Computed values

intermetallic Ta6Ni3Pt (Amm2) by OFR2 (remark: doubtful: it includes the strain energy of another functional's geometry) -> excess enthalpy over a mechanical mixture of I4/mmm Ta3Ni2 and I4/mmm Ta3Pt2 0.954 meV atom⁻¹